[In(C$_{2}$H$_{4}$NO$_{2}$)$_{2}$(H$_{2}$O)$_{2}$]⁺(aq) (octahedral, singlet, ligand bound by 2 amine N and 2 carboxyl O; ligand, in any protonation state: glycinate) was studied in ωB97M-V/SMD//B3LYP-D4 with no outer waters, where its In–O(carboxy) WBI equals 0.37, its In–N(amino) WBI equals 0.38 and its In–O(H2O) WBI equals 0.28.